First-principles data

AlInN<sub>2</sub> in R3m, -3% equibiaxial strain in (0001) | PET-OMAD-S+D3(BJ) (machine-learned potential) | E(ε) − E(0) 24.98 meV/atom | average in-plane stress (tensile positive) -11.03 GPa